r2SCAN on r2SCAN+rVV10 geometries predicts that a free-standing (101) film of 8 cation layers cut from monoclinic (P21/c) Hf0.5Zr0.5O2 (Hf and Zr in alternate planes, with 3 H2O taken up on each face per 41 Å² cell) (remark: not checked against measurements) has a total energy referenced to the bulk monoclinic (P21/c) crystal and isolated H₂O molecules at T = 0 K of -1.0 meV per cation.